Simulation summary

- perovskite calcium ruthenium trioxide, (100) facet, 11.1 Å thick layer: r²SCAN surface energy per unit area 1.4 J/m^2